Calculated properties

## Ga6 Ni5 in P4/mmm, #123
DFT-r2SCAN results
mass per unit volume: 8.46 g/cm^3
energy relative to competing phases: 49 meV/atom
crystal binding energy relative to isolated atoms: 4.03 eV atom⁻¹
DOS at the Fermi level: 0.37 per eV per atom